Calculated properties

We ran r2SCAN on Ta5RhPt4 in P4/mmm and found that its Ta 5d partial density of states at the Fermi level per eV per Ta atom is 0.77, its Rh 4d partial density of states at the Fermi level per eV per Rh atom is 0.34 and its Pt 5d partial density of states at the Fermi level per eV per Pt atom is 0.25.